crystal & method & remark & log10 of the high-pressure-limit rate constant (cm³ molecule⁻¹ s⁻¹) at 100 °C & log10 of the high-pressure-limit rate constant (cm³ molecule⁻¹ s⁻¹) at 200 °C & log10 of the high-pressure-limit rate constant (cm³ molecule⁻¹ s⁻¹) at 300 °C & log10 of the high-pressure-limit rate constant (cm³ molecule⁻¹ s⁻¹) at 400 °C \\
\hline
the gas-phase ligand exchange Ti(N(CH3)2)3Cp + BH3 → TiH(N(CH3)2)2Cp + BH2N(CH3)2 & transition-state theory with Eckart tunneling on PBE0-D3(BJ)//ωB97X-D3(BJ) & not checked against measurements; in ωB97M-V at 300 °C it's limited by collisions, so only an upper bound; overstated, as the saddle lies below the reactants & -9.2 & -9.2 & -9.1 & -9.1 \\
gas-phase silylation Pt(CH3)3Cp + SiH4 → Pt(SiH3)(CH3)3 + CpH & transition-state theory with Eckart tunneling on ωB97M-V//ωB97X-D3(BJ) & not checked against measurements & -34.4 & -30.2 & -27.4 & -25.4 \\